BiRhO3 (bismuth rhodium oxide) in No. 62, vacancy on the Bi sublattice, under the most favorable growth conditions for the defect | r2SCAN with HSE06 band edges (remark: further charges may be stable) | formation energy with Fermi level at valence band top (charge -2) 4.71 eV | formation energy with Fermi level at valence band top (charge -3) 4.80 eV
hexagonal Ga2S3 in P61, interstitial Ga, in the growth that favours it most | r2SCAN with HSE06 band edges | formation energy with Fermi level at valence band top (charge +3) -2.28 eV | formation energy with Fermi level at valence band top (charge +2) -0.54 eV | formation energy with Fermi level at valence band top (charge +1) 0.90 eV | formation energy with Fermi level at valence band top (charge 0) 2.85 eV | formation energy with Fermi level at valence band top (charge -1) 5.47 eV | formation energy with Fermi level at valence band top (charge -2) 8.76 eV
ordered ZnSe0.5S0.5 in No. 156, vacancy on the S sublattice, under the most favorable growth conditions for the defect | r2SCAN with HSE06 band edges | formation energy with Fermi level at valence band top (charge +2) -0.41 eV | formation energy with Fermi level at valence band top (charge +1) 1.25 eV | formation energy with Fermi level at valence band top (charge 0) 2.09 eV
ordered Mg0.4Cd0.2Zn0.4Te in No. 119, Li dopant on a Mg site, under the most favorable growth conditions for the defect | r2SCAN+rVV10 with HSE06 band edges (remark: further charges may be stable) | formation energy with Fermi level at valence band top (charge 0) 0.99 eV | formation energy with Fermi level at valence band top (charge -1) 1.19 eV
Ge(SO3)2 in No. 14, Ga dopant on a Ge site, under the most favorable growth conditions for the defect | r2SCAN with HSE06 band edges (remark: further charges may be stable) | formation energy with Fermi level at valence band top (charge +2) 0.39 eV | formation energy with Fermi level at valence band top (charge +1) 0.93 eV | formation energy with Fermi level at valence band top (charge 0) 1.40 eV | formation energy with Fermi level at valence band top (charge -1) 3.56 eV
SrMoO4 (strontium molybdenum oxide) in No. 14, La dopant on a Sr site, under the most favorable growth conditions for the defect | r2SCAN with HSE06 band edges (remark: further charges may be stable) | formation energy with Fermi level at valence band top (charge +1) -3.84 eV | formation energy with Fermi level at valence band top (charge 0) 0.97 eV
Ba4Sn3O10 (barium tin oxide) in No. 139, K dopant on a Ba site, crystallographic site 4e at (0, 0, 0.3), synthesis conditions most favoring the defect | r2SCAN with HSE06 band edges (remark: further charges may be stable) | formation energy with Fermi level at valence band top (charge +1) 1.44 eV | formation energy with Fermi level at valence band top (charge 0) 1.35 eV | formation energy with Fermi level at valence band top (charge -1) 2.06 eV
Cs3Tb2DyS6 in C2/m, Mg on Tb's site, in the growth that favours it most | r2SCAN+rVV10 with HSE06 band edges | formation energy with Fermi level at valence band top (charge +1) 0.99 eV | formation energy with Fermi level at valence band top (charge 0) 1.53 eV | formation energy with Fermi level at valence band top (charge -1) 2.18 eV
Li2HfO3 in C2/c, C on O's site, site 8f at 0.23 0.42 0.51, in the growth that favours it most | r2SCAN with HSE06 band edges (remark: further charges may be stable) | formation energy with Fermi level at valence band top (charge -2) 11.49 eV
delta-SrSiO3, H interstitial defect, under the most favorable growth conditions for the defect | r2SCAN with HSE06 band edges | formation energy with Fermi level at valence band top (charge +1) -1.94 eV | formation energy with Fermi level at valence band top (charge 0) 3.07 eV | formation energy with Fermi level at valence band top (charge -1) 6.35 eV
zinc-blende InSb in F-43m, interstitial Sb, in the growth that favours it most | r2SCAN+rVV10 with HSE06 band edges | formation energy with Fermi level at valence band top (charge +1) 2.47 eV | formation energy with Fermi level at valence band top (charge 0) 2.65 eV | formation energy with Fermi level at valence band top (charge -1) 3.39 eV
ZnBe3Se4 (zinc beryllium selenide) in No. 215, N dopant on a Se site, under the most favorable growth conditions for the defect | r2SCAN with HSE06 band edges | formation energy with Fermi level at valence band top (charge 0) 2.82 eV | formation energy with Fermi level at valence band top (charge -1) 3.01 eV